Computed values

We ran r²SCAN on a ZrTi2C3(10-10) slab (P-3m1) (8.2 Å thick layer) (remark: doubtful: it includes the strain energy of another functional's geometry) and found that its surface energy σ is 4.1 J m⁻².